| Compound | Space group | measured | Theory | Result |
|---|---|---|---|---|
| Li2PbO3 | C2/c | - | hybrid DFT (HSE06) | electronic contribution to the dielectric constant 4.51; optical refractive index 2.12; birefringence δ 0.154; reflectance R (hν < E_g) 0.129; electronic dipole polarizability 8.24 Å³ per formula unit |
| Rh2O3(II)-type alumina | - | Al2O3 (corundum, R-3c): refractive index 1.77 (298 K), size of the birefringence 0.008 (single crystal, visible); Al2O3 (phase not stated): electronic permittivity 3.13 (square of refractive index) | DFT (r2SCAN) | electronic contribution to the dielectric constant 3.18; ionic part of the relative permittivity 8.43; optical refractive index 1.78; birefringence δ 0.003; reflectance R (hν < E_g) 0.079; electronic dipole polarizability 4.18 Å³ per formula unit |